transition-state theory on rev-vdW-DF2//r2SCAN+rVV10 gives the reaction [C4H10O3P]* + Mo(CO)6 → [C4H10O3P]Mo(CO)5* + CO at a full inhibitor layer of butylphosphonic acid (bound by BuPO3H2 + OH* → PC4H10O3* + H2O; 3.4 per nm²) on amorphous SiO$_{2}$ with 4.1 OH/nm² (1.45 nm² cell, gas at 10 Pa) (remark: not checked against measurements; an unconfirmed saddle; one patch of a glass that a learned potential made; the separated products may be too high; the slab has a lower form; with estimated vibrations) a log10(net TOF / s⁻¹) at 150 °C, without competing reactions of -10.3, a log10(net TOF / s⁻¹) at 250 °C, without competing reactions of -8.3 and a log10(net TOF / s⁻¹) at 350 °C, without competing reactions of -6.8.
HSE06 predicts that Zn$_{La}$ in A-type lanthana (net spin 0 μB at charge -1 and 1 μB at charge -2) (remark: one charge is never the lowest (negative U); one vibration describes it poorly; such values missed their lab check) has a Huang–Rhys S of the final charge state -1 after a vertical transition at the geometry of charge state -2 of 53, an effective phonon energy ħΩ in charge state -1, along the -1/-2 configuration coordinate of 27 meV and an effective phonon energy ħΩ in charge state -2, along the -1/-2 configuration coordinate of 18 meV.
CCSD(T)//ωB97X-D3(BJ) gives the gas-phase DEA reaction AsCl$_{2}$(SH) + e⁻ → AsCl(SH) + Cl⁻ (remark: not checked against measurements) a thermochemical threshold at 0 K of -0.43 eV.
r2SCAN+rVV10 predicts that the reaction BH3(g) → BH2* + H* (dissociative adsorption) at two neighbouring rebonded atoms at a step's foot (bare Ge and bare Ge) on otherwise H-covered Si(001)-2×1 with rebonded SB steps (4.73 nm² cell) (remark: the saddle covers only a later part of the step) has a TS distance between the B and Ge atoms that become bonded of 2.10 angstrom, a TS distance between the H and Ge atoms that become bonded of 1.64 angstrom, a TS bond length of the B–H bond that is cleaved of 1.72 angstrom and a lower limit of the transition-state imaginary frequency of 324 cm-1.
a collision-limit estimate on r2SCAN-D4//PBE0-D3(BJ) predicts that the gas-phase reaction Zr(iBu)(NMe2)3 → Zr(NMe2)3 + iBu (remark: not checked against measurements) has a log10 of the upper limit to the high-pressure-limit rate constant (s⁻¹) at 200 °C of -9.3, a log10 of the upper limit to the high-pressure-limit rate constant (s⁻¹) at 300 °C of -4.2 and a log10 of the upper limit to the high-pressure-limit rate constant (s⁻¹) at 400 °C of -0.5.
rev-vdW-DF2//r2SCAN+rVV10 gives the reaction PH3(g) → PH2* + H* (dissociative adsorption; PH2 goes to the Ge atom and H to the P atom) at the two atoms of one dimer (bare Ge and bare P) on clean Ge(001) 2×1 (2.56 nm² cell) (remark: r2SCAN+rVV10 missed its lab check on barriers; the adsorbed state is at another site) an activation energy with respect to the adsorbed reactant of 0.93 eV.
HSE06 on r2SCAN geometries predicts that an O atom (bonded to 2 Ga and 1 Zn; 3.01 Å from the defect) at interstitial H (charge +1; as a hydroxyl; nearest metals Ga at 2.4 Å, Ga at 2.6 Å, In at 2.8 Å, Zn at 3.1 Å and In at 3.3 Å) in amorphous 1:1:2 indium-gallium-zinc oxide (remark: such values missed their lab check; a learned potential made the glass) has a ¹⁷O quadrupolar coupling constant C_Q of 4.17 MHz.
LC-ωPBE-D3(BJ)/SMD//B3LYP-D4 predicts that the aqueous cleavage of the Ge-Ge bond of GeF3-GeH3 (a cluster model of germanium) by HF2⁻ (3 further explicit waters, etchant at 1 mol/L, associative path) (remark: this method missed its lab check) has a free energy of the pre-reaction complex with respect to the isolated reactants at 25 °C of 32.6 kJ/mol, a free energy of intermediate 1 (adduct) at 25 °C with respect to the separated reactants of 5.0 kJ/mol, a free energy of the second transition state (Ge–F bond formation and hydrogen transfer) with respect to the isolated reactants at 25 °C of 20.7 kJ/mol, a G(INT2, adduct) − G(separated reactants) at 25 °C of 19.4 kJ/mol, a Gibbs energy of the third transition state relative to the separated reactants (Ge-Ge breaks, 25 °C) of 146.8 kJ/mol and a G(Int3) − G(separated reactants) at 25 °C (Int3: bond cleaved, new group on the centre) of 129.3 kJ/mol.
HSE06 gives a H$_{i}$-C$_{Si}$ pair in 4H-silicon carbide (on the quasi-cubic site of Si, net spin 1 μB at charge 0 and 0 μB at charge -1) an acceptor ionization energy (0/-1) of 2.61 eV and a (0/-1) defect level below the bottom of the conduction band of 0.53 eV.
r2SCAN gives the Frank partial of interstitial type in AlSb (F-43m) (Burgers vector 1/3⟨111⟩, line along ⟨110⟩, fault plane (111), lowest core structure found, dipole array with cores 23 Å apart) (remark: not checked against measurements) a most acute bond angle at the antimony core of 82 deg, a maximum bond angle at the Sb core of 139 deg, a lowest Voronoi volume change per atom with respect to the bulk, Sb core of -6.6 % and a maximum change in atomic Voronoi volume relative to bulk at the Sb core of 14.4 %.
ωB97M-V/C-PCM//B3LYP-D4 with no outer waters and a literature proton hydration energy gives the aqueous equilibrium [Ag(NH3)(H2O)3]⁺ ⇌ [Ag(NH3)(OH)] + 2 H2O + H⁺ (remark: the same calculation in ωB97M-V/SMD missed its lab check) a pK_a at 25 °C of 10.0.
r2SCAN + Landauer transport predicts that Ag at the Σ3(111)[1-10] coherent twin boundary in fcc Cu (substituting for Cu, 1.51 solute atoms per nm²) (remark: this method missed its lab check on pure metals' clean boundaries; the solute hardly binds there; the solute's site lies off the boundary plane; may not be converged) has an added area-specific resistance vs. the undoped boundary of 0.0158 fΩ m², a Sharvin-corrected specific resistance of 0.0409 fΩ m², a mean probability of electron backscattering at the interface of 4.37 % and a G/A (Landauer) of 1.067 ×10¹⁵ S/m².
transition-state theory on r2SCAN-D4//PBE0-D3(BJ) gives the gas-phase reaction SiH2(NHtBu)2 + HF → SiHF(NHtBu)2 + H2 (remark: not checked against measurements; the barrier from the reactants' complex may be much higher) a log10 of the pseudo-first-order rate constant in s⁻¹ at 100 Pa of co-reactant and 200 °C of -7.3, a log10 of the pseudo-first-order rate constant in s⁻¹ at 100 Pa of co-reactant and 300 °C of -5.6 and a log10 of the pseudo-first-order rate constant in s⁻¹ at 100 Pa of co-reactant and 400 °C of -4.4.
r2SCAN predicts that In on Ge's site next to interstitial H in diamond-cubic Ge (Fd-3m) (at the measured lattice, charge 0, Cs symmetry) (remark: the cell may be too small) has a defect bond length d_H-Ge from a single-k-point calculation in the 64-site supercell of 1.567 angstrom and a total spin magnetic moment of 0 μB.
HSE06 on r2SCAN+rVV10 geometries gives a free-standing (001) film of 6 cation layers cut from monoclinic (P21/c) Hf0.5Zr0.5O2 (Hf and Zr in alternate planes, with 2 H2O taken up on each face per 27 Å² cell) (remark: not checked against measurements; sensitive to the arrangement of H) a magnitude of the vacuum potential step across the slab of 0.25 eV and a Δ(E$_{vac}$ − E$_{VBM}$) relative to the bare film (bulk VBM, mean of the two faces) of -1.35 eV.
HSE06 predicts that As on S's site in wurtzite CdS (P63mc) (with the pure elements as reservoirs) (remark: not checked against measurements) has a ΔH$_{f}$ (E$_{F}$ = E$_{VBM}$ + E$_{g}$/2) of 2.59 eV, a defect charge state q (E$_{F}$ at midgap) of -1 e, a formation energy in the +3 charge state with the Fermi level at the valence band maximum of 1.19 eV, a formation energy in the +1 charge state with the Fermi level at the valence band maximum of 2.15 eV, a formation energy in the 0 charge state with the Fermi level at the valence band maximum of 2.70 eV and a formation energy in the -1 charge state with the Fermi level at the valence band maximum of 3.71 eV.
vdW-DF2 gives WCl$_{5}$ on clean Ir(111) (coverage 0.98 per nm², intact) a length of the shortest adsorbate-to-surface W-Ir bond of 2.51 angstrom.
transition-state theory on HSE06-D3(BJ)//r2SCAN+rVV10 gives Co(CO)3(NO) adsorbed on amorphous Si$_{3}$N$_{4}$ film surface with NH$_{2}$ and NH site densities of 4.3 and 4.3 nm⁻², respectively (1.16 nm² cell) (remark: not checked against measurements; its electronic state is in doubt; one patch of a glass that a learned potential made; the reference surface relaxed to a lower form; the slab has a lower form) an E$_{a}$(molecular desorption, 250 °C) in the Arrhenius rate law of 0.49 eV, a log10 of the rate coefficient for molecular desorption in s⁻¹ at 150 °C of 11.0, a log10 of the rate coefficient for molecular desorption in s⁻¹ at 250 °C of 12.1 and a log10 of the rate coefficient for molecular desorption in s⁻¹ at 350 °C of 12.9.
RPBE-D3//r2SCAN+rVV10 predicts that SiHCl$_{3}$/fluorinated β-Ga$_{2}$O$_{3}$(010) (F_t 2.9 nm⁻², F_br 8.7 nm⁻²) (coverage 0.73 per nm², reacted: split into SiHFCl2 (with F from the surface, on Ga) and Cl (on Ga), 1 Si-Cl bond opened) (remark: not checked against measurements; the surface is metastable, as it has a lower form; other products may be lower) has a reactive chemisorption energy, gas-phase reference (negative = exothermic) of -1.14 eV.
r2SCAN predicts that a F$_{i}$-C$_{Si}$ pair in silicon-I (charge -1, Cs but nearly C2v symmetry, local vibrational mode: the highest of 3) has a fraction of the mode's kinetic energy localized on the defect's C atom of 0.85, a fraction of the mode's kinetic energy localized on the defect's F atom of 0.06, a greater of the fractional contributions to the mode kinetic energy from the 2 Si neighbours 1.97 Å away from the C of the defect of 0.04, a fraction of the mode's kinetic energy on a Si atom 1.97 Å from the defect's C atom (smaller fraction of 2 such atoms) of 0.04 and an angular deviation from ⟨100⟩ of the motion of the carbon atom in the defect of 1 deg.
r2SCAN+rVV10 gives the etch step *ReO2 + *O → ReO3(g) (the Re is an adatom, and takes O from the terrace) on Re(0001) with 1.0×10¹⁴ cm⁻² O adsorbed on the terrace (1.05 nm² cell) (remark: not checked against measurements; a higher saddle may lie on the way; the open-shell product is less sure) an E$_{a}$,overall (largest rise from any state to a later one, incl. desorption) of 5.66 eV.
LAK on r2SCAN geometries predicts that an O atom (bonded to 3 In and 1 Ga at 1.95 to 2.62 Å) in amorphous InGaZnO4 of low density (4.75 g/cm³) (defect-free, quenched sample 5) (remark: such values missed their lab check; a learned potential made the glass) has a ¹⁷O quadrupolar coupling constant C_Q of -3.44 MHz.
rev-vdW-DF2 predicts that H$_{2}$O(ad) + O(ad) → 2 OH(ad) on Al$_{3}$Ti(110) (Al termination) (remark: not checked against measurements) has a surface reaction energy ΔE, each adsorbate in its own cell of -0.20 eV.
r2SCAN gives interstitial Cl in CaSi2 (R-3m) (remark: not checked against measurements; a host atom left its site as it relaxed) a relative formation energy of Cl (most stable site = 0) under extreme Ca-rich conditions, at which a native defect forms at no energy cost of 1.01 eV, a relative formation energy of Cl (most stable site = 0) under extreme Si-rich conditions, at which a native defect forms at no energy cost of 1.03 eV and a formation energy above that of the most favorable Cl site, for chemical potentials at the middle of their allowed range of 0.31 eV.
a collision-limit estimate on r2SCAN-D4//PBE0-D3(BJ) gives the gas-phase reaction Ru(dmp)2 → Ru(dmp) + dmp (dmp: 3-dimethylaminopropyl) (remark: not checked against measurements; a ground state's spin is unsure) a log10 of the upper limit to the high-pressure-limit rate constant (s⁻¹) at 200 °C of -18.6, a log10 of the upper limit to the high-pressure-limit rate constant (s⁻¹) at 300 °C of -11.4 and a log10 of the upper limit to the high-pressure-limit rate constant (s⁻¹) at 400 °C of -6.3.
HSE06 on r2SCAN+rVV10 geometries gives vacancy-compensated Sr-doped HfO$_{2}$ (monoclinic, P21/c) with 3.12% Sr on cation sites and 1.56% vacancies on O sites (clamped to the polar phase's (111) plane at 0% biaxial strain, in its own lowest orientation, one quasi-random Hf31SrO63 cell) (remark: not checked against measurements; the monoclinic phase is strongly distorted) a calculated band gap E$_{g}$ (counting any defect levels) of 5.40 eV.
PBEsol on r2SCAN geometries predicts that the intrinsic stacking fault on (111) in a random zinc-blende In0.75Al0.25P alloy (without segregation) (remark: the same calculation in r2SCAN missed its lab check) has an excess energy of the fault per unit area of 15.7 mJ/m².
transition-state theory on optB88-vdW//r2SCAN+rVV10 gives tetrakis(dimethylamido)hafnium adsorbed on a full inhibitor layer of aniline (bound by aniline → aniline*; 1.8 per nm²), less one molecule per cell, on bare Pt(111) (1.67 nm² cell) (remark: not checked against measurements; with estimated vibrations) an E$_{a}$(molecular desorption, 250 °C) in the Arrhenius rate law of 2.18 eV, a log10 of the rate coefficient for molecular desorption in s⁻¹ at 150 °C of -3.1, a log10 of the rate coefficient for molecular desorption in s⁻¹ at 250 °C of 1.9 and a log10 of the rate coefficient for molecular desorption in s⁻¹ at 350 °C of 5.3.
PBEsol on r2SCAN geometries gives substitutional Mo solute on the Rh site at a coherent (111) twin boundary in rhodium metal (Fm-3m) (remark: not checked against measurements) a ΔE$_{seg}$ (site adjacent to the fault plane, nearest position, negative = segregation favored) of -0.071 eV and a minimum segregation energy among sites near the fault, negative if attractive of -0.095 eV.
r2SCAN molecular dynamics gives one impact of a neutral 25 eV F atom on clean (110)-oriented tungsten surface (incident along the normal, on a line that passes 0.87 Å from W at the top and 0.84 Å from W 2.1 Å below the top, slab at 0 K, depths below the host's highest atom, negative above it) (remark: one trajectory, not a mean) a potential energy change ΔV at 21.4 fs along the trajectory of 0.58 eV, a potential energy change ΔV at 26.1 fs along the trajectory of 2.91 eV, a potential energy change ΔV at 34.9 fs along the trajectory of -3.42 eV, a potential energy change ΔV at 39.1 fs along the trajectory of -2.01 eV, a potential energy change ΔV at 43.3 fs along the trajectory of -0.61 eV and a potential energy change ΔV at 52.1 fs along the trajectory of 2.11 eV.
rev-vdW-DF2 on r2SCAN+rVV10 geometries gives one Cs adatom on free-standing graphene with a H-saturated four-atom hole (one C and its three neighbours removed), one H per each of 6 edge atoms (remark: not checked against measurements) a penetration barrier through the sheet from the landing site of 2.99 eV.
r2SCAN+rVV10 predicts that H2 adsorbed on a full inhibitor layer of bis(dimethylamino)dimethylsilane (bound by SiMe2(NMe2)2 + H* → SiC4H12N* + C2H7N; 1.8 per nm²) on amorphous Al2O3 with 7.2 OH per nm² (1.11 nm² cell) (remark: one patch of a glass that a learned potential made; the slab has a lower form) has a supercell dipole moment change due to adsorption, positive when the positive end points to the vacuum of 0.00 e Å, a shift in the adsorption energy due to zero-point vibrations of 0.10 eV and an adsorption entropy from harmonic vibrational frequencies at 250 °C and 1 bar of -99 J/(mol K).